| formula | symmetry | case | functional | remark | E_surf [J/m²] | experiment |
|---|---|---|---|---|---|---|
| zinc-blende BP | F-43m | (110) surface, 6.4 Å film | LAK | doubtful: it includes the strain energy of another functional's geometry | 2.07 | - |
| tetragonal Ti₂N | I4₁/amd | (001)-oriented surface, slab thickness = 4.4 Å | LDA | - | 2.13 | - |
| bct In | - | (001)-oriented surface, slab thickness = 6.7 Å | PBEsol | - | 0.47 | In (I4/mmm): mean surface energy 0.674 J/m² (high temperature, near melting point) |
| rocksalt RbF | Fm-3m | (001)-oriented surface, slab thickness = 23.0 Å | LDA (VWN) | doubtful: it includes the strain energy of another functional's geometry | 0.25 | - |
| β-Hg | I4/mmm | (100) surface, 13.3 Å film | PET-OMAD-S (machine-learned potential) | doubtful | 0.36 | - |
| α-LiAlO2 | R-3m | (11-20) surface, 7.0 Å film | PBE | doubtful: it includes the strain energy of another functional's geometry | 2.12 | - |
| tetragonal In₂Te₅ | I4/m | (100)-oriented surface, slab thickness = 8.0 Å | PBEsol | - | 0.24 | - |
| tetragonal Sr₂MgWO₆ | I4/m | (100)-oriented surface, slab thickness = 8.3 Å | MACE-MPA-0 (machine-learned potential) | - | 1.26 | - |
| hexagonal VSi₂ | - | (0001)-oriented surface, slab thickness = 8.5 Å | PBEsol | doubtful: it includes the strain energy of another functional's geometry | 2.47 | - |
| ZrTiO4 | P21 | (001) surface, 15.4 Å film | PBE | - | 2.09 | - |
| YbH2 | Pnma | (110) surface, 7.4 Å film | MACE-MPA-0+D3(BJ) (machine-learned potential) | - | 1.34 | - |
| layered LiCoO₂ | R-3m | (11-20)-oriented surface, slab thickness = 7.0 Å | optB86b-vdW | doubtful: it includes the strain energy of another functional's geometry | 2.56 | - |
| orthorhombic SnSiO₄ | C222₁ | (110)-oriented surface, slab thickness = 15.8 Å | revPBE+D3(BJ) | doubtful: it includes the strain energy of another functional's geometry | 0.64 | - |
| Pb3STe2 | I4/mmm | (100) surface, 8.9 Å film | r2SCAN | doubtful: it includes the strain energy of another functional's geometry | 0.18 | - |
| MoCrAl | I4mm | (110) surface, 4.3 Å film | PBEsol | doubtful | 2.35 | - |
| ZrB12 | Fm-3m | (001) surface, 11.1 Å film | r2SCAN | doubtful: it includes the strain energy of another functional's geometry | 3.98 | - |
| beta-Sn₃N₄ | P6₃/m | (0001)-oriented surface, slab thickness = 8.6 Å | PBE | doubtful: it includes the strain energy of another functional's geometry | 1.52 | - |
| HfNbO4 | I41/a | (001) surface, 10.4 Å film | WC | doubtful: it includes the strain energy of another functional's geometry | 1.35 | - |
| trigonal Ga₂PAs | P3m1 | (11-20)-oriented surface, slab thickness = 3.9 Å | revPBE | doubtful: it includes the strain energy of another functional's geometry | 0.41 | - |
| AgMg3 | P63/mmc | (0001) surface, 9.7 Å film | EAM (force field) | - | 0.51 | - |
| cubic CdO | Fm-3m | (110)-oriented surface, slab thickness = 10.0 Å | PBEsol | - | 1.36 | CdO (Fm-3m): mean surface energy 0.5 J/m² (rough surface enthalpy from heat of dissolution of powder, heat of solution calorimetry) |
| L10 FeNi | P4/mmm | (110)-oriented surface, slab thickness = 3.5 Å | EAM (force field) | - | 1.91 | - |
| orthorhombic TiIrO₄ | Cmmm | (010)-oriented surface, slab thickness = 13.1 Å | SevenNet-l3i5 (machine-learned potential) | - | 0.67 | - |
| orthorhombic CaMgSi | Pnma | (001)-oriented surface, slab thickness = 12.4 Å | PET-OMat-S (machine-learned potential) | - | 0.82 | - |
| ZnO | - | (10-10)-oriented surface, slab thickness = 5.7 Å | SevenNet-l3i5 (machine-learned potential) | - | 0.79 | - |
| orthorhombic TiVO₄ | Cmmm | (010)-oriented surface, slab thickness = 13.1 Å | PBE | - | 0.21 | - |
| monoclinic IrNiGe₂ | P2₁/m | (010)-oriented surface, slab thickness = 5.4 Å | r2SCAN | doubtful: it includes the strain energy of another functional's geometry | 1.69 | - |
| monoclinic YSc₄N₅ | C2/m | (100)-oriented surface, slab thickness = 18.6 Å | PBE | doubtful: it includes the strain energy of another functional's geometry | 3.01 | - |
| rhombohedral Al₂O₃ | R3m | (11-20)-oriented surface, slab thickness = 9.0 Å | PBE+D3 | doubtful: it includes the strain energy of another functional's geometry | 1.72 | Al2O3 (phase not stated): mean surface energy 0.905 J/m² (polycrystal) |
| In4GaP5 | Imm2 | (100) surface, 6.1 Å film | PET-OMat-S (machine-learned potential) | - | 0.63 | - |
| AuGe2 | Fm-3m | (311) surface, 9.3 Å film | PBEsol | - | 0.70 | - |
| Zr2CN | R-3m | (11-20) surface, 6.5 Å film | optB88-vdW | doubtful: it includes the strain energy of another functional's geometry | 3.21 | - |